Compound	Case	Theory	Remark	Binding energy (positive if bound) relative to 2 separate atoms of interstitial H 6.8 Å into the 4H-SiC (Fermi level at the VBM of 4H-SiC) [eV]	Binding energy (positive if bound) relative to 2 separate atoms of interstitial H 6.8 Å into the 4H-SiC (Fermi level at mid-gap of 4H-SiC) [eV]
Si vacancy with added 2 H near the interface of nitrided SiO2 on 4H-SiC(11-20)	2.2 Å into the 4H-SiC from interface 1	HSE06	one site in one model; the defect moves or rebonds away from this site; includes a wider rearrangement of the stack; not checked against measurements	2.90	7.41